Computed values

compound; case; theory; remark; result
2H-MoSe2 (P63/mmc) with 6.25% of the Se atoms replaced by Sb (2.0×10²¹ cm⁻³); neutral dopants periodically arranged in the layered bulk, cell fixed to the undoped r2SCAN+rVV10 one, spin-orbit interaction omitted; LAK on r2SCAN+rVV10 geometries; not checked against measurements; "change in VBM energy due to doping, with the host atom cores as reference 0.154 eV; VBM spectral weight 93 %; Sb contribution to the valence band maximum 7.5 %; VBM exchange splitting ΔE_ex (minority − majority) 0.046 eV; CBM energy of the doped crystal relative to the pristine CBM, after alignment at the host cores 0.038 eV; fraction of spectral weight preserved at the conduction band edge 95 %"
hexagonal GaN (P63mc) with Pb substituting for 2.78% of the Ga atoms (1.2×10²¹ cm⁻³); neutral dopants in a periodic supercell, undoped r2SCAN lattice parameters, without SOC; TASK on r2SCAN geometries; not checked against measurements; "change in VBM energy due to doping, with the host atom cores as reference 0.015 eV; VBM spectral weight 91 %; Pb contribution to the valence band maximum 1.0 %; VBM exchange splitting ΔE_ex (minority − majority) 0.068 eV"
CdTe (F-43m) with Cl on 3.12% of the Te sites (4.5×10²⁰ cm⁻³); periodic array of neutral dopants, at the undoped r2SCAN+rVV10 lattice, no spin-orbit coupling; r2SCAN; not checked against measurements; "change in VBM energy due to doping, with the host atom cores as reference -0.064 eV; VBM spectral weight 95 %; Cl contribution to the valence band maximum 0.4 %; CBM energy of the doped crystal relative to the pristine CBM, after alignment at the host cores -0.147 eV; fraction of spectral weight preserved at the conduction band edge 94 %; CBM weight on Cl 1.4 %"
GaP (F-43m) with Si on 6.25% of the Ga sites (1.5×10²¹ cm⁻³); periodic array of neutral dopants, at the undoped r2SCAN lattice, no spin-orbit coupling; r2SCAN; not checked against measurements; "change in VBM energy due to doping, with the host atom cores as reference -0.111 eV; VBM spectral weight 97 %; Si contribution to the valence band maximum 0.7 %; CBM energy of the doped crystal relative to the pristine CBM, after alignment at the host cores -0.156 eV; fraction of spectral weight preserved at the conduction band edge 95 %; CBM weight on Si 5.6 %"
InAlP2 (P-4m2) doped with beryllium to 3.4×10²⁰ cm⁻³ (3.12% of the indium sites); non-SOC calculation, ordered alloy host at its undoped r2SCAN lattice constants, periodic neutral impurity array; r2SCAN; not checked against measurements; "change in VBM energy due to doping, with the host atom cores as reference 0.026 eV; VBM spectral weight 99 %; Be contribution to the valence band maximum 0.3 %; CBM energy of the doped crystal relative to the pristine CBM, after alignment at the host cores 0.031 eV; fraction of spectral weight preserved at the conduction band edge 99 %; CBM weight on Be 0.5 %"
Mo-site-doped 2H-MoS2 (P63/mmc) with an atomic ratio V/(Mo + V) of 3.12% (5.8×10²⁰ cm⁻³); neutral dopants periodically arranged in the layered bulk, cell fixed to the undoped r2SCAN+rVV10 one, spin-orbit interaction omitted; TASK on r2SCAN+rVV10 geometries; not checked against measurements; "change in VBM energy due to doping, with the host atom cores as reference 0.077 eV; VBM spectral weight 96 %; V contribution to the valence band maximum 5.2 %; CBM energy of the doped crystal relative to the pristine CBM, after alignment at the host cores 0.028 eV; fraction of spectral weight preserved at the conduction band edge 98 %; CBM weight on V 1.2 %"
HfS2 (P-3m1) with 2.08% of the Hf sites occupied by Re (3.1×10²⁰ cm⁻³); neutral dopants periodically arranged in the layered bulk, cell fixed to the undoped r2SCAN+rVV10 one, spin-orbit interaction omitted; LAK on r2SCAN+rVV10 geometries; not checked against measurements; "change in VBM energy due to doping, with the host atom cores as reference 0.000 eV; VBM spectral weight 100 %; Re contribution to the valence band maximum 0.1 %; VBM exchange splitting ΔE_ex (minority − majority) 0.005 eV; CBM energy of the doped crystal relative to the pristine CBM, after alignment at the host cores -0.017 eV; fraction of spectral weight preserved at the conduction band edge 72 %"
2H-MoSe2 (P63/mmc) with 6.25% of the Se atoms replaced by Te (2.0×10²¹ cm⁻³); neutral dopants periodically arranged in the layered bulk, cell fixed to the undoped r2SCAN+rVV10 one, spin-orbit interaction omitted; LAK on r2SCAN+rVV10 geometries; not checked against measurements; "change in VBM energy due to doping, with the host atom cores as reference 0.024 eV; VBM spectral weight 98 %; Te contribution to the valence band maximum 1.3 %; CBM energy of the doped crystal relative to the pristine CBM, after alignment at the host cores -0.024 eV; fraction of spectral weight preserved at the conduction band edge 98 %; CBM weight on Te 3.7 %"
SrTiO3 in the cubic Pm-3m structure with 6.25% of the Ti atoms replaced by Ta (1.0×10²¹ cm⁻³); neutral dopants in a periodic supercell, undoped r2SCAN lattice parameters, without SOC; r2SCAN; "not checked against measurements; forms that distort the whole host were lower"; "change in VBM energy due to doping, with the host atom cores as reference -0.074 eV; VBM spectral weight 99 %; Ta contribution to the valence band maximum 0.0 %; CBM energy of the doped crystal relative to the pristine CBM, after alignment at the host cores 0.053 eV; fraction of spectral weight preserved at the conduction band edge 99 %; CBM weight on Ta 3.2 %"
AlAs (F-43m) with Te on 1.56% of the As sites (3.4×10²⁰ cm⁻³); periodic array of neutral dopants, at the undoped r2SCAN lattice, no spin-orbit coupling; r2SCAN; not checked against measurements; "change in VBM energy due to doping, with the host atom cores as reference -0.022 eV; VBM spectral weight 99 %; Te contribution to the valence band maximum 1.0 %; CBM energy of the doped crystal relative to the pristine CBM, after alignment at the host cores -0.030 eV; fraction of spectral weight preserved at the conduction band edge 99 %; CBM weight on Te 1.6 %"
2H-MoS2 (P63/mmc) with F on 6.25% of the S sites (2.3×10²¹ cm⁻³); bulk layered crystal, periodic array of neutral dopants, at the undoped r2SCAN+rVV10 lattice, site symmetry m, no spin-orbit coupling; LAK on r2SCAN+rVV10 geometries; "not checked against measurements; another form is close in energy, and other methods may prefer it"; "change in VBM energy due to doping, with the host atom cores as reference -0.048 eV; VBM spectral weight 95 %; F contribution to the valence band maximum 0.6 %; VBM exchange splitting ΔE_ex (minority − majority) 0.047 eV; CBM energy of the doped crystal relative to the pristine CBM, after alignment at the host cores 0.000 eV; fraction of spectral weight preserved at the conduction band edge 84 %"
N-doped HfS2 (P3̅m1), 5.56% N_S, 1.7×10²¹ cm⁻³; neutral dopants periodically arranged in the layered bulk, cell fixed to the undoped r2SCAN+rVV10 one, spin-orbit interaction omitted; HSE06 on r2SCAN+rVV10 geometries; not checked against measurements; "change in VBM energy due to doping, with the host atom cores as reference 0.044 eV; VBM spectral weight 93 %; N contribution to the valence band maximum 0.5 %; CBM energy of the doped crystal relative to the pristine CBM, after alignment at the host cores 0.255 eV; fraction of spectral weight preserved at the conduction band edge 86 %; CBM weight on N 0.8 %"
In-site-doped In2O3 (Ia-3) with [Mo]/([Mo] + [In]) = 1.56% (4.8×10²⁰ cm⁻³); ordered array of neutral impurities, 6 nearest-neighbor O, pure host's r2SCAN lattice, local symmetry -3, spin-orbit coupling neglected; TASK on r2SCAN geometries; "not checked against measurements; another form is close in energy, and other methods may prefer it; dopant states pin the Fermi level, so the carrier count is an estimate"; "change in VBM energy due to doping, with the host atom cores as reference -0.010 eV; VBM spectral weight 96 %; Mo contribution to the valence band maximum 0.2 %; VBM exchange splitting ΔE_ex (minority − majority) 0.005 eV; CBM energy of the doped crystal relative to the pristine CBM, after alignment at the host cores 0.064 eV; fraction of spectral weight preserved at the conduction band edge 68 %"
hexagonal AlN (P63mc) with Se substituting for 2.78% of the N atoms (1.3×10²¹ cm⁻³); q = 0 dopants in a periodic supercell, undoped-host r2SCAN lattice parameters, site symmetry C_s, scalar-relativistic; TASK on r2SCAN geometries; not checked against measurements; "change in VBM energy due to doping, with the host atom cores as reference 0.033 eV; VBM spectral weight 89 %; Se contribution to the valence band maximum 8.3 %; VBM exchange splitting ΔE_ex (minority − majority) 0.013 eV; CBM energy of the doped crystal relative to the pristine CBM, after alignment at the host cores -0.023 eV; fraction of spectral weight preserved at the conduction band edge 75 %"
hexagonal GaN (P63mc) with P substituting for 2.78% of the N atoms (1.2×10²¹ cm⁻³); neutral dopants in a periodic supercell, undoped r2SCAN lattice parameters, without SOC; TASK on r2SCAN geometries; not checked against measurements; "change in VBM energy due to doping, with the host atom cores as reference 0.332 eV; VBM spectral weight 53 %; P contribution to the valence band maximum 18 %; CBM energy of the doped crystal relative to the pristine CBM, after alignment at the host cores 0.076 eV; fraction of spectral weight preserved at the conduction band edge 96 %; CBM weight on P 0.9 %"
heavily zirconium-doped GaAs (F-43m, 1.4×10²¹ dopant atoms/cm³ on 6.25% of the gallium sites); neutral dopants in a periodic supercell, undoped r2SCAN lattice parameters, without SOC; TASK on r2SCAN geometries; not checked against measurements; "change in VBM energy due to doping, with the host atom cores as reference -0.201 eV; VBM spectral weight 90 %; Zr contribution to the valence band maximum 5.1 %; VBM exchange splitting ΔE_ex (minority − majority) 0.034 eV; CBM energy of the doped crystal relative to the pristine CBM, after alignment at the host cores 0.136 eV; fraction of spectral weight preserved at the conduction band edge 86 %"